{"compound": "C on O's site with added H near the interface of amorphous SiO2 on amorphous InGaZnO4 (model 2)", "system": "1.9 Å into the amorphous InGaZnO4 from interface 1", "method": "TASK", "remark": "one site in one model; a metastable level in HSE06; includes a wider rearrangement of the stack; an unsure charge correction; its depth differs with its charge; the same calculation in HSE06 missed its lab check", "(+4/+3) charge transition level above the a-InGaZnO₄ VBM [eV]": 1.21}